Simulation summary

[MS-PBEl] hexagonal ZrMn6AlIn3Sn2 (space group No. 187), in the ferromagnetic phase: net magnetic moment μ = 1.11 μ_B/atom
[HLE17] hexagonal SrAg3Al2 (space group No. 191), +1.5% uniaxial deformation along [0001]: density of states N(E) averaged over approximately E_F ± 0.2 eV = 0.487 states/eV per atom